Calculated properties

With a mean-field microkinetic model on RPBE//rev-vdW-DF2 (worse than guessing on published processes), we obtain for Mo deposition on a Mo(111) substrate by thermal ALD with sequential exposures to Mo(η6-ethylbenzene)2 and H2O (doses: 10 Pa for 2 s then 100 Pa for 10 s, with 5 s purges, PhEt: ethylbenzene) (remark: this model missed its lab check; the precursor already loosens a ligand as it lands; the model has no sink for the precursor's carbon, so any that stays limits growth; saturation is unsure, as dense layers rebuild the surface; no growth of Mo, with solid Mo4O11 favoured; that may be false, as this functional puts deposition too far uphill) a net Mo GPC at 200 °C of 0.00 atoms/nm², a net Mo GPC at 300 °C of 0.0087 atoms/nm² and a net Mo GPC at 400 °C of 0.022 atoms/nm². With a mean-field microkinetic model on r2SCAN+rVV10//rev-vdW-DF2 (worse than guessing on published processes), we obtain for thermal ALD of Mo5Si3 on Si-terminated Mo5Si3(110) from Mo((CH3)3CN)2(N(CH3)2)2, then SiHCl3, then H2 (doses: 10 Pa for 2 s then 100 Pa for 10 s then 100 Pa for 10 s, with 5 s purges) (remark: this model missed its lab check; growth from the precursor alone may be false; the model has no sink for the precursor's carbon, so any that stays limits growth; some by-products' volatility is assumed; saturation is unsure, as dense layers rebuild the surface; no growth of Mo5Si3, with solid Si3N4 favoured; that may be false, as this functional puts deposition too far uphill) a net Mo GPC at 400 °C of 0.00 atoms/nm² and a net Si GPC at 400 °C of 0.00 atoms/nm².